| formula | symmetry | system | theory | remark | result |
|---|---|---|---|---|---|
| ZrRuBr6 | P31m | - | DFT-LDA | - | heat of formation -1.29 eV per atom |
| CsCl-type CoSi | Pm-3m | +6.75% shear strain between [001] and [110] | r2SCAN meta-GGA | - | lowest zone-center optical phonon frequency (negative if imaginary) 221.5 cm^-1 |
| RaInO6I | P312 | - | DFT-LDA | - | computed direct gap E_g,dir 2.139 eV |
| MgMoBr6 | R-3 | - | HSE06 hybrid DFT | without LO-TO splitting | top zone-centre optical mode 237 cm^-1 |
| CdSnO3 | P21/m | -0.75% uniaxial strain along [010] | r2SCAN+D3(BJ) | - | cell volume per atom 14.8 Å3/atom |
| Ti3NbN4 | Pm-3m | - | DFT (PBEsol) | - | cell length a 4.257 Å; density ρ 6.296 g/cm³; average nearest-neighbour interatomic distance 2.129 Å |
| PbMgC2O6 | R-3 | constrained to the BaMgC2O6 lattice | DFT (PBEsol) | - | computed electronic band gap 4.08 eV |
| MgCd2ZnTe4 | Amm2 | - | SG4 | - | cell volume per atom 32.3 Å3/atom |